formula; space group; functional; lowest optical-branch frequency at the BZ center (negative for an imaginary mode) [1/cm]
Ni2MoSi2; P4/mbm; DFT (PBEsol); 83.90